Simulation summary

* ZrTiN<sub>2</sub>O (C2/m): r2SCANh (remark: doubtful: the cell and its end members may not have kept one structure) mixing energy relative to Ti<sub>2</sub>N<sub>2</sub>O and Zr<sub>2</sub>N<sub>2</sub>O in the C2/m structure -40.95 meV/atom
* Zr3TiN4O2 (Cm): MACE-MPA-0 (machine-learned potential) (remark: doubtful: the cell and its end members may not have kept one structure) mixing energy relative to Ti<sub>2</sub>N<sub>2</sub>O and Zr<sub>2</sub>N<sub>2</sub>O in the C2/m structure 0.995 meV/atom